Computed values

1. extra H atom at an interstitial site near the amorphous ZrO<sub>2</sub>/amorphous Al<sub>2</sub>O<sub>3</sub> interface, site in a-ZrO<sub>2</sub> at 4.2 Å from interface no. 2, bound to 1 O in the +1 state and to 2 Zr in the -2 state: HSE (remark: one site in one model; a metastable level; the glass itself may hold the carrier; the H stays a proton, with its electrons on the stack's own atoms; this method missed its lab check) trap energy E<sub>T</sub> − E<sub>V</sub> for the +1/0 transition, with respect to the a-ZrO<sub>2</sub> valence band 4.61 eV, trap depth below the conduction band of amorphous ZrO<sub>2</sub>, +1/0 transition 0.45 eV, trap energy E<sub>T</sub> − E<sub>V</sub> for the +1/0 transition, with respect to the a-Al<sub>2</sub>O<sub>3</sub> valence band 4.23 eV, trap depth below the conduction band of amorphous Al<sub>2</sub>O<sub>3</sub>, +1/0 transition 1.21 eV